ordered K0.5Na0.25Li0.25TaO3 (Amm2, no. 38) was studied in DFT-PBEsol, where its electron effective mass equals 0.46 mₑ.
The Bi_Sn defect in Cu3 Sn1 (P63/mmc, no. 194) (1 in 6) was studied in PW91 (remark: doubtful: it includes the strain energy of another functional's geometry), where its substitution energy equals 0.73 eV.
Within DFT-PBE, ordered Sc0.5Al0.5BN2 (Pm, no. 6) (remark: doubtful: it includes the strain energy of another functional's geometry) is found to have a formation energy from the elements of -0.98 eV per atom.
Within DFT-PBE, the Ga_Si defect in ordered Sn0.25Si0.75C (P-43m, no. 215) (1 in 12) (remark: doubtful) is found to have a total spin moment per cell of 0.351 μ_B and a largest local spin magnetic moment μ_spin of 0.015 μ_B.